Computed values

interstitial H in amorphous In-Ga-Zn oxide (In:Ga:Zn = 5:1:3), 168-atom sample no. 4, Fermi level at the conduction band minimum, against ½H2
functional: r2SCAN
remark: a learned potential made the glass; the activation energy is too high, to judge by measurements
sum of the lowest formation energy and the long-range migration barrier, charge +1: -0.31 eV